DFT results

* Mg3Ir4Al (Im-3m): PBEsol V/N 14.2 Å³/atom
* Zr(SeO3)2 (P21/c): r2SCAN+rVV10 V/N 15.4 Å³/atom